{"compound": "Cu10Mn2Sb4S13", "space_group": "I-42m", "method": "r2SCAN shifted to the HSE06 gap", "computed onset above band gap [eV]": 0.25, "onset of direct absorption at 10 per μm [eV]": 2.01, "direct absorption at 589 nm [per μm]": 14, "efficiency of an ideal solar cell 0.5 μm thick by direct absorption [%]": 21.8}
{"compound": "TlFeIrO6", "space_group": "P312", "method": "r2SCAN+U shifted to the HSE06 gap", "computed onset above band gap [eV]": 0.08, "onset of direct absorption at 10 per μm [eV]": 1.37, "direct absorption at 589 nm [per μm]": 40, "efficiency of an ideal solar cell 0.5 μm thick by direct absorption [%]": 29.2}